First-principles data

crystal & symmetry & theory & basal-plane resistivity scaling figure of merit (ρ$_{0λ}$) [10⁻¹⁶ Ω m²] & c-axis resistivity scaling figure of merit (ρ$_{0λ}$) [10⁻¹⁶ Ω m²] \\
\hline
TiTaC$_2$ & P4/mmm & GGA-PBE & 9.469 & 9.518 \\